Computed values

r²SCAN+SOC predicts that Sc5RhPd4 (No. 123) (remark: doubtful: the k-mesh, or the interpolation on it, may be too coarse) has an electronic density of states near the Fermi level (within about 0.2 eV) of 0.569 states/eV per atom.
PBEsol gives the (100) surface of YAsO (Imm2) (9.8 Å film) (remark: doubtful: the cell's symmetry or starting geometry may have kept it from a lower structure) an electronic density of states near the Fermi level (within about 0.2 eV) of 0.390 states/eV per atom.
LDA+SOC predicts that the (001) surface of Mg4Co (C2/c) (11.7 Å film) has an electronic density of states near the Fermi level (within about 0.2 eV) of 0.631 states/eV per atom, a largest local spin magnetic moment μ_spin of 0.831 Bohr magnetons and a largest magnitude of the atomic orbital moment μL of 0.063 Bohr magnetons.
optPBE-vdW predicts that the (110) surface plane of FePd2Cu (No. 123) (5.8 Å thin film) has an electronic density of states near the Fermi level (within about 0.2 eV) of 0.738 states/eV per atom and a largest local spin magnetic moment μ_spin of 3.163 Bohr magnetons.